DFT results

| Compound | Space group | Case | Method | Result |
|---|---|---|---|---|
| ZrMo2VS8 | Imm2 | tungsten substitutional on molybdenum, 1 in 4 | r2SCAN+D3(BJ) | DOS within ~0.4 eV of E_F 0.184 states/eV per atom; spin polarization ratio near the Fermi energy 61.10 %; net spin magnetic moment per cell 2.289 Bohr magnetons; largest single-site spin moment (m_max) 1.003 Bohr magnetons |
| YScIrNi | F-43m | neutral iridium antisite on the nickel site, 32-atom cell | r2SCAN meta-GGA | DOS within ~0.4 eV of E_F 0.521 states/eV per atom |
| VAu7Cu8 | I4/mmm | middle pair | HSE06 hybrid DFT | DOS within ~0.4 eV of E_F 0.251 states/eV per atom; spin polarization ratio near the Fermi energy -0.88 %; largest single-site spin moment (m_max) 2.567 Bohr magnetons |
| HfPd3Te7Se | P3m1 | lead substitutional on palladium (site 3 of 3), 1 in 9 | DFT (PBEsol) | DOS within ~0.4 eV of E_F 0.414 states/eV per atom |